First-principles data

Compound & Symmetry & System & Theory & Remark & Result \\
\hline
zinc-blende InP & F-43m & +1.5% biaxial strain in the (001) plane & CHGNet 0.3.0 (machine-learned potential) & - & lowest optical phonon at the zone centre (negative if imaginary) 188.3 cm⁻¹ \\
LuO$_6$Pb$_2$Ta & #146 & - & MACE-MPA-0 (machine-learned potential) & - & energy of formation -2.5 eV per atom \\
CN$_3$Ti$_4$ & #221 & at p = 5 GPa & PBEsol & without LO-TO splitting & top optical phonon 639 cm⁻¹ \\
B$_4$Fe$_7$Ni & #38 & at p = 2.5 GPa & r2SCAN & - & density of states within about 0.4 eV of the Fermi level 0.470 states/eV per atom; spin polarisation near the Fermi level -37.46 %; largest spin moment on one atom 2.501 μB \\
HfO$_8$Zr$_3$ & #38 & biaxial ε$_∥$ = +1%, (010) plane & r2SCAN & - & volume 11 Å³ per atom \\
L12 NbCo3 & Pm-3m & -1% biaxial strain in the (001) plane & PBEsol & - & volume 11 Å³ per atom \\
Al$_2$In$_2$N$_5$Sc & #160 & lattice fixed to that of In$_2$GaAl$_2$N$_5$ & LDA & - & theoretical smallest direct gap 1.363 eV \\
PbSc$_2$Zn & #123 & +3% [100] uniaxial strain & LDA & - & theoretical band gap 0.0 eV \\
α-NbPd$_3$ & - & +2.4% biaxial strain in (100), no Poisson relaxation & r2SCAN & - & density of states within about 0.2 eV of the Fermi level 0.479 states/eV per atom; mean Fermi velocity 4.572 10⁵ m/s; energy relative to the unstrained cell 23.68 meV/atom; mean in-plane stress, positive in tension 9.811 GPa \\
TaHfW2N4 & Pmm2 & Pmm2 order with 67% unlike pairs & rSCAN & doubtful: it includes the strain energy of another functional's geometry & energy relative to the Pmm2 order with 44% unlike pairs -24.67 meV/atom \\
OSb$_2$Se$_2$ & #129 & -3% uniaxial deformation along [100], cell otherwise fixed & SevenNet-0+D3(BJ) (machine-learned potential) & - & energy relative to the unstrained cell 7.024 meV/atom; uniaxial stress, positive in tension -3.438 GPa \\
α-CrO$_4$Sr$_2$ & - & - & PBEsol & - & net moment 0.3 μB per atom \\